Calculated properties

chalcopyrite AgInSe2 in I-42d
functional: PBEsol
formation enthalpy: -0.4 eV atom⁻¹
observed: formation enthalpy -241.8 kJ/mol, or -0.6265 eV/atom

Pd3Au3Cu2 in #71
functional: rev-vdW-DF2
remark: doubtful: it includes the strain energy of another functional's geometry
formation enthalpy: -0.1 eV atom⁻¹

ZrNi4P2 in P42/mnm
functional: PBEsol
formation enthalpy: -0.9 eV atom⁻¹

Zr8Ni2AlGa in #89
functional: MACE-MPA-0 (machine-learned potential)
formation enthalpy: -0.4 eV atom⁻¹

CdSn7O8 in #38
functional: r2SCAN+D3(BJ)
formation enthalpy: -1.3 eV atom⁻¹

ZnTa2O6 in Imm2
functional: r2SCAN
formation enthalpy: -2.7 eV atom⁻¹

Ta4Ti2SnPb in #5
functional: BEEF-vdW
remark: doubtful: it includes the strain energy of another functional's geometry
formation enthalpy: 0.1 eV atom⁻¹

Sn2Si2CGe3 in #35
functional: PBEsol
formation enthalpy: 0.3 eV atom⁻¹

Ba2HfSe4 in I4/mmm
functional: r2SCAN
formation enthalpy: -2.0 eV atom⁻¹

Zr3Se4Te2 in #12, 2D form, thickness 1 layer
functional: r2SCAN+D3(BJ)
formation enthalpy: -1.3 eV atom⁻¹

Au2Ag7Ga2 in #12
functional: vdW-DF-C09
remark: doubtful: it includes the strain energy of another functional's geometry
formation enthalpy: 0.0 eV atom⁻¹

Cs3Al2GaBi3H3 in #146
functional: r2SCAN
formation enthalpy: -0.4 eV atom⁻¹